Computed values

We ran r2SCAN+rVV10 on rescaled r2SCAN geometries on phosphorus trapped by the vanadium vacancy in VSi2 (P6222, no. 180) (remark: not checked against measurements) and found that its log10 of the vacancy concentration per host atom required to trap 50% of the P at 100 °C is -42.1, its log10 of the vacancy concentration per host atom required to trap 50% of the P at 400 °C is -23.8 and its log10 of the vacancy concentration per host atom required to trap 50% of the P at 800 °C is -15.3.

When P trapped at a vacancy of Ni in Ni3Al (Pm-3m) is calculated with PBEsol on rescaled r2SCAN geometries (remark: not checked against measurements; run without spin, though r2SCAN would give the crystal moments), the log10 of the vacancy concentration per host atom required to trap 50% of the P at 100 °C is -43.6, the log10 of the vacancy concentration per host atom required to trap 50% of the P at 400 °C is -24.8 and the log10 of the vacancy concentration per host atom required to trap 50% of the P at 800 °C is -16.1.